Task: estimate the r2SCAN result for an O atom (bonded to 2 Ga and 1 Zn at 1.81 to 1.91 Å) in amorphous gallium-zinc oxide (2:1 Ga:Zn) (defect-free, quenched sample 7) (remark: such values missed their lab check; a learned potential made the glass).
Answer: ¹⁷O NMR quadrupolar coupling parameter C_Q 5.42 MHz and EFG asymmetry parameter η 0.67

Q: What does ωB97X-D3(BJ) give for the gas-phase abstraction Al(CH₃CH(CH₃)O)(CH₃)₂ + NH₂ -> Al(CH₃CH(CH₂)O)(CH₃)₂ + NH₃?
A: The entropy change from separated reactants to the transition state on the doublet potential energy surface at 298 K and 1 bar is -183.9 J/(mol K) and the ΔZPE‡ (doublet, relative to separated reactants) is 3.2 kJ mol⁻¹.

Task: estimate the PBEsol ΔSCF on r2SCAN+rVV10 geometries result for an N atom (in C2H6N; bonded to 2 C, and to Hf of the surface) of the adsorbed product of the step HfCp(NMe2)3 → Hf(C5H5)(NMe2)2* + NMe2* on bare, unpassivated (1̄11) surface of the monoclinic polymorph of HfO₂ (coverage 0.76 per nm²) (remark: not checked against measurements; the product may have lower forms).
Answer: core-level shift of N 1s, referenced to N bonded to 2 C and Hf in isolated HfCp(NMe2)3, mean of 3 such atoms -0.74 eV

Q: What does LAK on r2SCAN geometries give for a hydroxyl's O at interstitial H (charge -1; with two electrons trapped on metals) in amorphous gallium-zinc oxide (1:5 Ga:Zn) (remark: such values missed their lab check; a learned potential made the glass; some sites may ionize in a larger cell; most sites include a lasting rearrangement of the glass; most sites are probably less stable than at charge +1)?
A: The mean ¹⁷O abs(C_Q), 20 sites bonded to 3 Zn is 5.36 MHz.

Q: What does HSE06 on r2SCAN geometries give for an extra Ir atom in densified amorphous SiO2 (mean over cells' lowest sites) (remark: not checked against measurements; the glass is a bond-switching model)?
A: The (3+/2+) triple donor level above the valence band is 0.84 eV, the (2+/+) double donor level above the valence band is 2.69 eV, the (+/0) donor level above the valence band is 3.13 eV and the (0/-) acceptor level above the valence band is 4.83 eV.

Q: What does r2SCAN on r2SCAN+rVV10 geometries give for a surface Rh atom (bonded to 9 Rh, and to Al of the adsorbate; level with the adsorbate-free surface's top heavy atom) beside the adsorbed product of the step AlMe3 → AlMe2* + Me* on bare Rh(111) slab (coverage 1.01 per nm²) (remark: the product may have lower forms)?
A: The net Bader charge of the rhodium atom in the ground state is -0.50 e and the q_Bader(Rh) with the core hole (hole charge included) is -0.53 e.

Task: estimate the HSE06 band edges on the r2SCAN+rVV10 line-up result for a shorted capacitor of polar (Pca21) Hf0.5Zr0.5O2 (001) between RuAl(110) electrodes (8 cation planes thick, ordered alloy, CsCl-type RuAl strained to fit the film, abrupt single-domain model, polarization counted from cubic fluorite, with 1/2 O removed and 1/2 N added for each outermost cation at its top interface, polarized away from the top interface) (remark: this method missed its lab check).
Answer: electron barrier height for polarization directed away from the interface 2.06 eV, Schottky barrier for electrons ΦBn (P toward the contact) 2.07 eV, hole injection barrier at the electrode from which the polarization points away 3.71 eV and hole barrier height for polarization directed toward the interface 3.70 eV

Q: What does HISS give for the vacancy–H complex (V_C–Hᵢ) in 4H-silicon carbide (on the hexagonal site of C, net spin 1 μB at charge +2 and 0 μB at charge +1, in a metastable form at charge +1) (remark: one charge is never the lowest (negative U); such values missed their lab check)?
A: The lattice relaxation energy in charge state +2, starting from the relaxed structure of charge state +1 is 0.80 eV, the electron–phonon coupling strength (Huang–Rhys factor) in charge state +2, from the geometry of charge state +1 is 19, the ħω_eff, charge state q = +2, along the +2/+1 configuration coordinate is 40 meV, the lattice relaxation energy in charge state +1, starting from the relaxed structure of charge state +2 is 0.70 eV, the electron–phonon coupling strength (Huang–Rhys factor) in charge state +1, from the geometry of charge state +2 is 15 and the ħω_eff, charge state q = +1, along the +2/+1 configuration coordinate is 42 meV.